* ZrSi2 (Cmcm, #63), B at a vacancy trap on the Si sublattice, B at V_Si, lowest-energy of the inequivalent Si sites, CN = 2 Si, E_f of V_Si included, μ_B from B2H6 releasing H2, μ_Si from pure Si: r²SCAN+rVV10 on rescaled r²SCAN geometries (remark: not checked against measurements) E_sol (no ZPE) 0.32 eV, solution energy E_sol with r²SCAN ZPE -0.04 eV
* CH3OH adsorbed on Mo(321) precovered with 1.2 PhEt per nm², 1.67 nm² cell, PhEt: ethylbenzene: r²SCAN+rVV10//rev-vdW-DF2 (remark: the same calculation in rev-vdW-DF2 missed its lab check on clean surfaces; the clean surface's cell may differ in width) adsorption energy relative to that on the clean surface (positive = destabilized) 0.18 eV